Computed values

H_i in amorphous InGaZnO4 with a low mass density of 5.53 g/cm³, model 1 (168 atoms/cell) | HISS + transition-state theory with r2SCAN prefactors (remark: a learned potential made the glass; the activation energy is too high, to judge by measurements; the highest saddle's energy is only estimated) | log10 of the defect's diffusivity in cm²/s (charge +1, at 100 °C) -16.8 | log10 of the defect's diffusivity in cm²/s (charge +1, at 200 °C) -13.4 | log10 of the defect's diffusivity in cm²/s (charge +1, at 300 °C) -11.3 | log10 of the defect's diffusivity in cm²/s (charge +1, at 400 °C) -9.8